ordered Sc0.25In0.25Al0.5N (space group P3m1) | GGA-PBE | harmonic mean of the directional hole effective masses 0.599 m_e